{"compound": "YbIrSi", "space_group": "Pnma", "system": "193Ir Mössbauer spectrum", "method": "r2SCAN", "QS(Ir) [mm/s]": -1.50, "principal EFG component Vzz at the Ir site [×10²¹ V/m²]": -8.75, "electric field gradient asymmetry η at the iridium nucleus": 0.84}
{"compound": "Hf2RhIr", "space_group": "Cmcm", "system": "193Ir Mössbauer parameters", "method": "r2SCAN", "QS(Ir) [mm/s]": 3.50, "principal EFG component Vzz at the Ir site [×10²¹ V/m²]": 22.1, "electric field gradient asymmetry η at the iridium nucleus": 0.39}